Calculated properties

1. the reaction Ru(cymene)(tmm)* → Ru(cyclo[C(CH(CH3)2)CHCHC(CH2)CHCH])(tmm)* + H* on Ru(0001), cymene: p-cymene, tmm: trimethylenemethane: RPBE//rev-vdW-DF2 transition-state energy relative to the gas-phase reactant 1.42 eV